DFT results

strontium-doped ZrO2 in the polar Pca2_1 phase, Sr on 3.12% of cation sites with compensating V_O on 1.56% of O sites, biaxially strained (+2%) (111) film, single Zr31SrO63 SQS, coherent polarization reversal, O-crossing path through Pbcm (cation planes traversed)
functional: r2SCAN+rVV10
mean anion shift relative to the cation sublattice: 0.755 Å
Z* of an anion averaged over its travel: -2.02 e

polar orthorhombic (Pca21) HfO2 with Co on 3.12% of the cation sites and compensating vacancies on 1.56% of the O sites, stress-free, one quasi-random Hf31CoO63 cell, uniform polarization reversal with the polar and spacer layers swapping roles
functional: r2SCAN+rVV10
mean anion shift relative to the cation sublattice: 0.553 Å
Z* of an anion averaged over its travel: -1.95 e

polar o-HfO2 co-doped on the cation sublattice with Al (3.12%) and Ta (3.12%), σ = 0, Hf30AlTaO64 SQS (one configuration), homogeneous P reversal through Pbcm, O anions traversing the metal planes
functional: r2SCAN+rVV10
mean anion shift relative to the cation sublattice: 0.712 Å
Z* of an anion averaged over its travel: -2.04 e

polar orthorhombic (Pca2_1) Hf0.5Zr0.5O2, La on 6.25% of cation sites, Si on 3.12% of cation sites, compensating O vacancies on 1.56% of O sites, σ = 0, Zr15Hf14La2SiO63 SQS (one configuration), homogeneous P reversal through Pbcm, O anions traversing the metal planes
functional: r2SCAN+rVV10
remark: includes an atom's hop to another site
mean anion shift relative to the cation sublattice: 0.753 Å
Z* of an anion averaged over its travel: -2.03 e

polar o-ZrO2 co-doped on the cation sublattice with Al (12.5%) and Ta (12.5%), zero stress, single Zr24Al4Ta4O64 SQS cell, homogeneous polarization switching with polar and spacer layers interchanged
functional: r2SCAN+rVV10
mean anion shift relative to the cation sublattice: 0.386 Å
Z* of an anion averaged over its travel: -1.93 e

polar o-ZrO2 co-doped on the cation sublattice with Gd (12.5%) and Nb (12.5%), zero stress, one Zr24Gd4Nb4O64 SQS supercell, coherent switching path through the t-phase
functional: r2SCAN+rVV10
mean anion shift relative to the cation sublattice: 0.561 Å
Z* of an anion averaged over its travel: -1.99 e

polar orthorhombic (Pca21) HfO2 with Pb on 6.25% of the cation sites and compensating vacancies on 3.12% of the O sites, stress-free, one quasi-random Hf30Pb2O62 cell, uniform polarization reversal with the polar and spacer layers swapping roles
functional: r2SCAN+rVV10
mean anion shift relative to the cation sublattice: 0.528 Å
Z* of an anion averaged over its travel: -1.94 e

polar o-HfO2 with 6.25% of the cations replaced by Ce, biaxially strained (-2%) (001) film, single Hf30Ce2O64 SQS, coherent polarization reversal, O-crossing path through Pbcm (cation planes traversed)
functional: r2SCAN+rVV10
mean anion shift relative to the cation sublattice: 0.703 Å
Z* of an anion averaged over its travel: -1.99 e

Nd-doped wurtzite AlN with Nd on 8.33% of cation sites, stress-free, one Al44Nd4N48 SQS, homogeneous ferroelectric reversal along the path through the layered-hexagonal nonpolar reference
functional: r2SCAN+rVV10
mean anion shift relative to the cation sublattice: 1.182 Å
Z* of an anion averaged over its travel: -2.97 e

Pca21-phase HfO2 with scandium on 6.25% of its cation sites, 1.56% of its O sites vacant to compensate and a further 3.12% vacant without compensation, σ = 0, Hf30Sc2O61 SQS (one configuration), homogeneous P reversal through Pbcm, O anions traversing the metal planes
functional: r2SCAN+rVV10
mean anion shift relative to the cation sublattice: 0.714 Å
Z* of an anion averaged over its travel: -2.04 e

polar orthorhombic (Pca21) ZrO2 with Ge on 6.25% of the cation sites, (001) film at -3% biaxial strain, one quasi-random Zr30Ge2O64 cell, uniform polarization reversal through the tetragonal structure
functional: r2SCAN+rVV10
mean anion shift relative to the cation sublattice: 0.561 Å
Z* of an anion averaged over its travel: -2.04 e

polar orthorhombic (Pca2_1) ZrO2, Gd on 12.5% of cation sites, Si on 6.25% of cation sites, compensating O vacancies on 3.12% of O sites, σ = 0, Zr26Gd4Si2O62 SQS (one configuration), homogeneous P reversal through Pbcm, O anions traversing the metal planes
functional: r2SCAN+rVV10
remark: the polar phase is strongly distorted
mean anion shift relative to the cation sublattice: 0.852 Å
Z* of an anion averaged over its travel: -2.00 e

strontium-doped HfO2 in the polar Pca2_1 phase, Sr on 3.12% of cation sites with compensating V_O on 1.56% of O sites, ε = +2% (biaxial), (111) film, Hf31SrO63 SQS supercell, uniform P reversal along the tetragonal-mediated path
functional: r2SCAN+rVV10
remark: the tetragonal structure is no minimum here, so the path may pass by others
mean anion shift relative to the cation sublattice: 0.490 Å
Z* of an anion averaged over its travel: -1.94 e

wurtzite AlN with Ca on 8.33% of the cation sites and Si on 8.33% of the cation sites, (0001) film at +3% biaxial strain, one quasi-random Al40Ca4Si4N48 cell, uniform polarization reversal through the layered hexagonal structure
functional: r2SCAN+rVV10
mean anion shift relative to the cation sublattice: 1.078 Å
Z* of an anion averaged over its travel: -3.07 e

oxygen-deficient, lanthanum-doped ZrO2 in the polar Pca21 structure (compensating vacancies on 1.56% of O sites, dopants on 6.25% of cation sites and filling adjacent cation layers one by one along the c axis), Zr30La2O63 cell, zero applied stress, homogeneous P reversal with polar → spacer and spacer → polar layer transformation
functional: r2SCAN+rVV10
mean anion shift relative to the cation sublattice: 0.555 Å
Z* of an anion averaged over its travel: -1.97 e

cadmium-doped ZrO2 in the polar Pca2_1 phase, Cd on 6.25% of cation sites with compensating V_O on 3.12% of O sites, σ = 0, Zr30Cd2O62 SQS (one configuration), homogeneous P reversal through Pbcm, O anions traversing the metal planes
functional: r2SCAN+rVV10
mean anion shift relative to the cation sublattice: 0.691 Å
Z* of an anion averaged over its travel: -1.99 e

polar o-Hf0.5Zr0.5O2 with 18.8% of the cations replaced by Ge, σ = 0, Hf13Zr13Ge6O64 SQS (one configuration), homogeneous P reversal through Pbcm, O anions traversing the metal planes
functional: r2SCAN+rVV10
remark: the polar phase is strongly distorted
mean anion shift relative to the cation sublattice: 0.984 Å
Z* of an anion averaged over its travel: -2.03 e

Zn0.67Mg0.33O in the wurtzite structure with 6.25% of its O atoms removed without charge compensation, stress-free, one Zn32Mg16O45 SQS, homogeneous ferroelectric reversal along the path through the layered-hexagonal nonpolar reference
functional: r2SCAN+rVV10
mean anion shift relative to the cation sublattice: 1.183 Å
Z* of an anion averaged over its travel: -2.14 e

wurtzite AlN with Lu on 8.33% of the cation sites, (0001) film at -3% biaxial strain, one quasi-random Al44Lu4N48 cell, uniform polarization reversal through the layered hexagonal structure
functional: r2SCAN+rVV10
mean anion shift relative to the cation sublattice: 1.282 Å
Z* of an anion averaged over its travel: -2.90 e

magnesium-doped ZrO2 in the polar Pca2_1 phase, Mg on 3.12% of cation sites with compensating V_O on 1.56% of O sites, ε = -3% (biaxial), (001) film, Zr31MgO63 SQS supercell, uniform P reversal along the tetragonal-mediated path
functional: r2SCAN+rVV10
mean anion shift relative to the cation sublattice: 0.586 Å
Z* of an anion averaged over its travel: -2.07 e

polar o-HfO2 co-doped on the cation sublattice with Al (12.5%) and Ta (12.5%), σ = 0, Hf24Al4Ta4O64 SQS (one configuration), homogeneous P reversal through Pbcm, O anions traversing the metal planes
functional: r2SCAN+rVV10
mean anion shift relative to the cation sublattice: 0.835 Å
Z* of an anion averaged over its travel: -2.03 e

polar Pca2₁ orthorhombic Hf0.25Zr0.75O2, zero stress, single Zr24Hf8O64 SQS cell, homogeneous polarization switching with polar and spacer layers interchanged
functional: r2SCAN+rVV10
mean anion shift relative to the cation sublattice: 0.575 Å
Z* of an anion averaged over its travel: -1.96 e

yttrium-doped ZrO2 in the polar Pca2_1 phase, Y on 6.25% of cation sites with compensating V_O on 1.56% of O sites, biaxially strained (+1%) (001) film, single Zr30Y2O63 SQS, coherent polarization reversal, O-crossing path through Pbcm (cation planes traversed)
functional: r2SCAN+rVV10
mean anion shift relative to the cation sublattice: 0.730 Å
Z* of an anion averaged over its travel: -2.04 e

polar orthorhombic (Pca2_1) HfO2, La on 3.12% of cation sites, Sc on 3.12% of cation sites, compensating O vacancies on 1.56% of O sites, zero stress, one Hf30LaScO63 SQS supercell, coherent switching path through the t-phase
functional: r2SCAN+rVV10
remark: the tetragonal structure is distorted
mean anion shift relative to the cation sublattice: 0.537 Å
Z* of an anion averaged over its travel: -1.94 e

barium-doped HfO2 in the polar Pca2_1 phase, Ba on 3.12% of cation sites with compensating V_O on 1.56% of O sites, ε = +2% (biaxial), (111) film, Hf31BaO63 SQS supercell, uniform P reversal along the tetragonal-mediated path
functional: r2SCAN+rVV10
remark: the tetragonal structure is no minimum here, so the path may pass by others
mean anion shift relative to the cation sublattice: 0.478 Å
Z* of an anion averaged over its travel: -1.94 e

polar orthorhombic (Pca21) ZrO2 with Y on 12.5% of the cation sites and Mo on 6.25% of the cation sites, stress-free, one quasi-random Zr26Y4Mo2O64 cell, uniform polarization reversal with the polar and spacer layers swapping roles
functional: r2SCAN+rVV10
mean anion shift relative to the cation sublattice: 0.512 Å
Z* of an anion averaged over its travel: -1.97 e

polar orthorhombic (Pca21) HfO2 with Mg on 3.12% of the cation sites and compensating vacancies on 1.56% of the O sites, (111) film at +3% biaxial strain, one quasi-random Hf31MgO63 cell, uniform polarization reversal through the tetragonal structure
functional: r2SCAN+rVV10
remark: the tetragonal structure is no minimum here, so the path may pass by others
mean anion shift relative to the cation sublattice: 0.456 Å
Z* of an anion averaged over its travel: -1.93 e

polar o-HfO2 co-doped with cation-site Y (3.12%) and anion-site F (1.56%), zero stress, one Hf31YO63F SQS supercell, coherent switching path through the t-phase
functional: r2SCAN+rVV10
mean anion shift relative to the cation sublattice: 0.566 Å
Z* of an anion averaged over its travel: -1.91 e

aluminum-doped ZrO2 in the polar Pca2_1 phase, Al on 6.25% of cation sites with compensating V_O on 1.56% of O sites, biaxially strained (0%) (111) film, single Zr30Al2O63 SQS, coherent polarization reversal, O-crossing path through Pbcm (cation planes traversed)
functional: r2SCAN+rVV10
mean anion shift relative to the cation sublattice: 0.780 Å
Z* of an anion averaged over its travel: -2.01 e

La-doped wurtzite AlN with La on 16.7% of cation sites, Al40La8N48 SQS (one configuration), (0001) film strained biaxially by +3%, homogeneous +P to -P or reverse switching through the layered hexagonal structure
functional: r2SCAN+rVV10
mean anion shift relative to the cation sublattice: 1.109 Å
Z* of an anion averaged over its travel: -3.04 e

wurtzite Al0.75Sc0.25N with In on 12.5% of the cation sites, stress-free, one quasi-random Al30Sc12In6N48 cell, uniform polarization reversal through the layered hexagonal structure
functional: r2SCAN+rVV10
mean anion shift relative to the cation sublattice: 1.143 Å
Z* of an anion averaged over its travel: -3.00 e

wurtzite AlN with Zn on 12.5% of the cation sites and Si on 12.5% of the cation sites, stress-free, one quasi-random Al36Zn6Si6N48 cell, uniform polarization reversal through the layered hexagonal structure
functional: r2SCAN+rVV10
mean anion shift relative to the cation sublattice: 1.198 Å
Z* of an anion averaged over its travel: -2.97 e